DFT results

- non-crystalline SiO2 with 4.1 F atoms per square nanometre, ligand transfer F* + SnCl4 → Cl* + SnFCl3, which hands Cl to a top Si atom (originally bonded to 3 O and 1 F), in-plane supercell area: 1.45 nm2: HSE06-D3(BJ)//r2SCAN+rVV10 (remark: r2SCAN+rVV10 missed its lab check on barriers; one patch of a glass that a learned potential made; the surface is metastable, as it has a lower form) activation barrier (from the adsorbed state) 1.71 eV, transition-state energy (relative to the separated reactants) 0.97 eV, reverse barrier (from the adsorbed products) 0.42 eV, overall barrier (largest rise from any state to a later one, desorption included) 1.71 eV